pristine W(110), tricarbonyl(trimethylenemethane)ruthenium adsorbed on a full inhibitor layer of acetylacetone (enol) (bound by Hacac → C5H7O2* + ½ H2; 2.7 per nm²), 1.48 nm² cell by transition-state theory on optB88-vdW//r2SCAN+rVV10 (remark: not checked against measurements; with estimated vibrations) => log10 of the molecular desorption rate constant in s⁻¹ at 150 °C 12.0
TiN(111) capped by 1 ML O in the next-layer N positions, with one in three O bearing H, inhibitor layer of butylphosphonic acid (bound by BuPO3H2 → BuPO3H2*), 1.62 nm² cell, 0.6 molecules per nm² by transition-state theory on rev-vdW-DF2//r2SCAN+rVV10 (remark: r2SCAN+rVV10 missed its lab check on layers' densities and losses) => log10 of the molecular desorption rate constant in s⁻¹ at 150 °C 2.8, log10 of the molecular desorption rate constant in s⁻¹ at 250 °C 6.1, log10 of the molecular desorption rate constant in s⁻¹ at 350 °C 8.3, log10 of the molecular desorption rate constant in s⁻¹ at 450 °C 9.8
amorphous Si₃N₄, surface groups: 4.3 NH₂/nm² + 4.3 NH/nm², bis(ethylcyclopentadienyl)ruthenium adsorbed on a full inhibitor layer of pivalic acid (bound by tBuCOOH + NH2* → C5H9O2* + NH3; 3.4 per nm²), 1.16 nm² cell by transition-state theory on optB88-vdW//r2SCAN+rVV10 (remark: not checked against measurements; one patch of a glass that a learned potential made; the slab has a lower form; with estimated vibrations) => log10 of the molecular desorption rate constant in s⁻¹ at 150 °C 9.5, log10 of the molecular desorption rate constant in s⁻¹ at 250 °C 11.2, log10 of the molecular desorption rate constant in s⁻¹ at 350 °C 12.3
Cl/Si(100)-(2×1) at one Cl per dimer atom, MoO2Cl2 adsorbed, 1.18 nm² cell by transition-state theory on HSE06-D3(BJ)//r2SCAN+rVV10 (remark: not checked against measurements) => log10 of the molecular desorption rate constant in s⁻¹ at 150 °C 12.7